First-principles data

At the r²SCAN on HSE06 geometries level, Hg on Si's site in β-Si3N4 (P63/m) (charge 0, spin 1, about Cs symmetry, nucleus: N with 3 Si at 1.72 to 1.73 Å, 4.79 Å from the atom with the most spin, mean of 2 alike) (remark: in a test radical the isotropic part was over 25% off the all-electron value) shows an isotropic hyperfine parameter A_iso of ¹⁴N of 2.68 MHz and a dipolar hyperfine coupling T of ¹⁴N (A∥ = A_iso + 2T) of 1.77 MHz. At the r²SCAN level, Mg on Ta's site in TaN (P-62m) (the lowest of the inequivalent sites, rich limits set by the pure elements or spontaneous vacancies, ignoring other compounds) (remark: not checked against measurements; may not be converged with the cell's size) shows a defect formation energy of dissolved Mg, Ta-rich chemical potentials, bulk Mg reference of 0.47 eV and a defect formation energy of dissolved Mg, N-rich chemical potentials, bulk Mg reference of -2.23 eV. At the harmonic transition-state theory on optB88-vdW//rev-vdW-DF2 level, the reaction Rh(CH2CHCH2)(CO)2* + O* → Rh(CH2CHCH)(CO)2* + OH* on Rh(111) (remark: the same calculation in rev-vdW-DF2 missed its lab check on barriers; a ligand is bound by another atom than usual) shows a log10 of the reverse reaction rate per site in s⁻¹ at unit coverages and 300 °C of 2.1. According to rev-vdW-DF2, CHCHCCHCH adsorbed on the (100) facet of NiAl with Al as the terminating layer has a nearest-neighbour C_ads–Al_surf distance of 2.04 Å, a max. C-H bond length (adsorbate) of 1.11 Å and a length of the longest C-C bond within the adsorbed species of 1.44 Å. According to r²SCAN+rVV10, the band of the bend of NH bonded to three Al (the 4th highest in wavenumber of 4 such; 2 modes per cell) at the reacting site before the step N-H* + N-Hf(NH2)3* → (N)2Hf(NH2)2* + NH3 (earlier: HfCl4 binds at N-H and loses Cl as HCl, then NH3 replaces the grafted group's Cl with NH2, releasing HCl (three times)) on AlN(10-10) with NH2 and H coadsorbed one per site on all first-layer Al and N atoms respectively (0.9 nm² cell) has an intensity-weighted band centre (harmonic) of 887 cm-1 and a vibrational wavenumber in the harmonic approximation with hydrogen exchanged for deuterium of 722 cm-1. At the PBE0-D3(BJ) on r²SCAN+rVV10 geometries level, one N2 molecule in amorphous Na2Si2O5 (remark: not checked against measurements; a learned potential made the glass; in some cells a lower path may be missing, or what the saddle joins is unconfirmed, or the barrier is only a lower bound for its path, or one of the path's saddles is unconfirmed, so the barrier may be too low) shows a median permeation activation energy EP (5 cells, maximum along the most favorable pathway through the glass, measured from the free gas) of 1.54 eV and a migration barrier from the lowest-energy site to the highest saddle point on the most favorable path through the glass, median across 5 simulation cells of 1.53 eV. At the r²SCAN level, Ga on In's site next to Zn on In's site in bixbyite In2O3 (Ia-3) (charge -1, on the In site with 6 O at 2.18 Å and the In site with 6 O at 2.13 to 2.23 Å) (remark: such values missed their lab check) shows an O 1s binding-energy shift from the defect-free crystal in the initial-state approximation (average of 2 atoms 3.5 Å from the defect center) of -0.39 eV and an initial-state chemical shift of the oxygen 1s binding energy for one atom 3.6 Å from the centre of the defect, referenced to the perfect lattice of -0.65 eV. According to r²SCAN with semicore states, an O atom (bonded to 4 Zn at 1.96 to 2.00 Å) in amorphous Ga-Zn oxide (Ga:Zn = 1:2) (defect-free, quenched sample 4) (remark: such values missed their lab check; a learned potential made the glass) has a nuclear quadrupole coupling constant C_Q of ¹⁷O of 2.20 MHz. According to r²SCAN ΔSCF on r²SCAN+rVV10 geometries, a C atom (bonded to H and 3 C; one of 3 alike) of intact adsorbed Al(iBu)3 on silanol-terminated SiO2 (α-cristobalite, (101) face) with 4.9 single ≡Si–OH sites per nm² (coverage 0.61 per nm²) (remark: not checked against measurements) has a core-level C 1s binding-energy shift (relative to C bonded to H and 3 C in gaseous Al(iBu)3) of -0.64 eV and an initial-state part of the C 1s shift (relative to C bonded to H and 3 C in gaseous Al(iBu)3) of -0.14 eV. According to DD-RSH-CAM, substitutional platinum on the zinc site in zincblende ZnS (F-43m, no. 216) (remark: spin-orbit coupling matters here, and is left out; a charge may not be stable; less sure for a partly filled d or f shell) has a (-/2-) CTL above the VBM of 3.44 eV and a (-/2-) CTL below the CBM of 0.66 eV. At the RPBE//rev-vdW-DF2 level, the reaction HCOOH* → HCO* + OH* on Ru(10-15) precovered with 5.9 C2H5 per nm² (1.35 nm² cell) (remark: the layer has a lower arrangement that the search missed; the barrier may be too high, as the path starts above the reactants' lowest state; the layer rearranges into a higher form than its reference, and a lower one may exist; the search may have missed a lower arrangement of the layer) shows a TS energy shift, covered minus clean surface, gas-referenced of 1.87 eV. According to r²SCAN with HSE06 band edges, a sodium interstitial in ordered Mg0.25Zn0.75Se (P-43m, no. 215) (an ordered alloy, with the pure elements as reservoirs) (remark: a lower state may be missing; not checked against measurements) has a formation energy (EF = Eg/2) of -0.34 eV and a preferred defect charge q with the electron chemical potential at mid-gap of 1 e.